DFT results

Crystal  Symmetry  Functional  Bulk modulus K [GPa]
In2MgP2  P6_3/mmc  PET-OMAD-S (machine-learned potential)  60
TiGe3  Cmcm  MACE-MPA-0 (machine-learned potential)  106